First-principles data

Hf2TaVGe2 (Immm) | r2SCAN | stiffness coefficient c<sub>11</sub>: 206 GPa | stiffness coefficient c<sub>12</sub>: 166 GPa | stiffness coefficient c<sub>13</sub>: 95.9 GPa | stiffness coefficient c<sub>22</sub>: 245 GPa | stiffness coefficient c<sub>23</sub>: 104 GPa | stiffness coefficient c<sub>33</sub>: 328 GPa
CaAu<sub>2</sub>Al<sub>3</sub> (C2/m) | r2SCAN | stiffness coefficient c<sub>11</sub>: 158 GPa | stiffness coefficient c<sub>12</sub>: 68.3 GPa | stiffness coefficient c<sub>13</sub>: 65.2 GPa | stiffness coefficient c<sub>22</sub>: 149 GPa | stiffness coefficient c<sub>23</sub>: 67.8 GPa | stiffness coefficient c<sub>33</sub>: 127 GPa
K<sub>2</sub>BaS<sub>12</sub>O<sub>12</sub> (P2/c) | r2SCAN | stiffness coefficient c<sub>11</sub>: 27.1 GPa | stiffness coefficient c<sub>12</sub>: 9.4 GPa | stiffness coefficient c<sub>13</sub>: 8.0 GPa | stiffness coefficient c<sub>22</sub>: 24.4 GPa | stiffness coefficient c<sub>23</sub>: 11.0 GPa | stiffness coefficient c<sub>33</sub>: 30.6 GPa
Mo<sub>2</sub>OF<sub>8</sub> (C2/m) | r2SCAN+U+rVV10 (remark: elastically unstable) | stiffness coefficient c<sub>46</sub>: 5.7 GPa
BaPb3-type YAl<sub>3</sub> | r2SCAN | stiffness coefficient c<sub>11</sub>: 124 GPa | stiffness coefficient c<sub>12</sub>: 33.7 GPa | stiffness coefficient c<sub>13</sub>: 54.7 GPa | stiffness coefficient c<sub>33</sub>: 162 GPa | stiffness coefficient c<sub>44</sub>: 74.9 GPa | stiffness coefficient c<sub>14</sub>: -3.2 GPa
Gd<sub>7</sub>Ti<sub>8</sub>O<sub>26</sub> (P1) | r2SCAN+U | stiffness coefficient c<sub>45</sub>: -3.6 GPa | stiffness coefficient c<sub>46</sub>: 4.7 GPa | stiffness coefficient c<sub>56</sub>: -3.0 GPa
SrCa2PdPt6B2 (R-3m) | r2SCAN | stiffness coefficient c<sub>11</sub>: 252 GPa | stiffness coefficient c<sub>12</sub>: 94.4 GPa | stiffness coefficient c<sub>13</sub>: 83.0 GPa | stiffness coefficient c<sub>33</sub>: 254 GPa | stiffness coefficient c<sub>44</sub>: 43.4 GPa | stiffness coefficient c<sub>14</sub>: 6.5 GPa
Y<sub>4</sub>Bi<sub>2</sub>AsP (P2/m) | r2SCAN+rVV10 | stiffness coefficient c<sub>46</sub>: 18.3 GPa
Ca4SiN4 (P-1) | r2SCAN | stiffness coefficient c<sub>45</sub>: -9.5 GPa | stiffness coefficient c<sub>46</sub>: 5.6 GPa | stiffness coefficient c<sub>56</sub>: 0.0 GPa
UOBr<sub>4</sub> (I4/m) | r2SCAN+rVV10 | stiffness coefficient c<sub>16</sub>: -1.2 GPa
LiTbGe (P-62m) | r2SCAN | stiffness coefficient c<sub>11</sub>: 113 GPa | stiffness coefficient c<sub>12</sub>: 29.0 GPa | stiffness coefficient c<sub>13</sub>: 38.6 GPa | stiffness coefficient c<sub>33</sub>: 142 GPa | stiffness coefficient c<sub>44</sub>: 64.7 GPa
Zn2MnO4 (P4322) | r2SCAN+U | stiffness coefficient c<sub>11</sub>: 296 GPa | stiffness coefficient c<sub>12</sub>: 115 GPa | stiffness coefficient c<sub>13</sub>: 150 GPa | stiffness coefficient c<sub>33</sub>: 235 GPa | stiffness coefficient c<sub>44</sub>: 90.8 GPa | stiffness coefficient c<sub>66</sub>: 53.6 GPa
NiGa<sub>4</sub> (Im-3m) | r2SCAN | stiffness coefficient c<sub>11</sub>: 145 GPa | stiffness coefficient c<sub>12</sub>: 63.6 GPa | stiffness coefficient c<sub>44</sub>: 42.8 GPa
Cu<sub>2</sub>BeGeS<sub>4</sub> (I-42m) | r2SCAN | stiffness coefficient c<sub>11</sub>: 124 GPa | stiffness coefficient c<sub>12</sub>: 70.0 GPa | stiffness coefficient c<sub>13</sub>: 69.7 GPa | stiffness coefficient c<sub>33</sub>: 130 GPa | stiffness coefficient c<sub>44</sub>: 58.7 GPa | stiffness coefficient c<sub>66</sub>: 58.7 GPa
BaNiO2 (Cmcm) | r2SCAN+U | stiffness coefficient c<sub>11</sub>: 160 GPa | stiffness coefficient c<sub>12</sub>: 65.7 GPa | stiffness coefficient c<sub>13</sub>: 23.2 GPa | stiffness coefficient c<sub>22</sub>: 166 GPa | stiffness coefficient c<sub>23</sub>: 57.0 GPa | stiffness coefficient c<sub>33</sub>: 155 GPa
VCl<sub>3</sub>·6H<sub>2</sub>O (P2<sub>1</sub>/c) | r2SCAN+U+rVV10 | stiffness coefficient c<sub>11</sub>: 36.7 GPa | stiffness coefficient c<sub>12</sub>: 17.2 GPa | stiffness coefficient c<sub>13</sub>: 16.8 GPa | stiffness coefficient c<sub>22</sub>: 33.7 GPa | stiffness coefficient c<sub>23</sub>: 14.0 GPa | stiffness coefficient c<sub>33</sub>: 29.1 GPa
MgInBi (Pnma) | r2SCAN+rVV10 | stiffness coefficient c<sub>11</sub>: 39.6 GPa | stiffness coefficient c<sub>12</sub>: 41.0 GPa | stiffness coefficient c<sub>13</sub>: 30.7 GPa | stiffness coefficient c<sub>22</sub>: 48.5 GPa | stiffness coefficient c<sub>23</sub>: 34.6 GPa | stiffness coefficient c<sub>33</sub>: 46.7 GPa
Co<sub>2</sub>Sn<sub>3</sub> (C2/c) | r2SCAN | stiffness coefficient c<sub>44</sub>: 68.1 GPa | stiffness coefficient c<sub>55</sub>: 85.3 GPa | stiffness coefficient c<sub>66</sub>: 38.1 GPa | stiffness coefficient c<sub>15</sub>: 12.9 GPa | stiffness coefficient c<sub>25</sub>: -4.8 GPa | stiffness coefficient c<sub>35</sub>: 8.9 GPa
Ni<sub>7</sub>Pt<sub>2</sub>Cu (P-1) | r2SCAN | stiffness coefficient c<sub>11</sub>: 340 GPa | stiffness coefficient c<sub>12</sub>: 115 GPa | stiffness coefficient c<sub>13</sub>: 158 GPa | stiffness coefficient c<sub>22</sub>: 338 GPa | stiffness coefficient c<sub>23</sub>: 127 GPa | stiffness coefficient c<sub>33</sub>: 332 GPa
BaYMgNbO<sub>6</sub> (P1) | r2SCAN | stiffness coefficient c<sub>44</sub>: 65.5 GPa | stiffness coefficient c<sub>55</sub>: 74.2 GPa | stiffness coefficient c<sub>66</sub>: 80.8 GPa | stiffness coefficient c<sub>14</sub>: -9.1 GPa | stiffness coefficient c<sub>15</sub>: 5.6 GPa | stiffness coefficient c<sub>16</sub>: 10.5 GPa
olivine-type CaMnGeO<sub>4</sub> | r2SCAN+U | stiffness coefficient c<sub>11</sub>: 137 GPa | stiffness coefficient c<sub>12</sub>: 72.2 GPa | stiffness coefficient c<sub>13</sub>: 70.9 GPa | stiffness coefficient c<sub>22</sub>: 158 GPa | stiffness coefficient c<sub>23</sub>: 81.4 GPa | stiffness coefficient c<sub>33</sub>: 206 GPa
Y3Pt2Ge4 (C2/m) | r2SCAN | stiffness coefficient c<sub>46</sub>: -7.4 GPa
FeRu3 (Pmmn) | r2SCAN | stiffness coefficient c<sub>44</sub>: 130 GPa | stiffness coefficient c<sub>55</sub>: 137 GPa | stiffness coefficient c<sub>66</sub>: 132 GPa
Ag<sub>4</sub>Ni<sub>2</sub>F<sub>9</sub> (C2/c) | r2SCAN+U (remark: elastically unstable) | stiffness coefficient c<sub>11</sub>: 100 GPa | stiffness coefficient c<sub>12</sub>: 75.5 GPa | stiffness coefficient c<sub>13</sub>: 60.3 GPa | stiffness coefficient c<sub>22</sub>: 89.3 GPa | stiffness coefficient c<sub>23</sub>: 51.6 GPa | stiffness coefficient c<sub>33</sub>: 59.4 GPa